First-principles data

1. BaZnP$_2$O$_7$ [P-1]: r2SCAN E$_f$ -2.6 eV atom⁻¹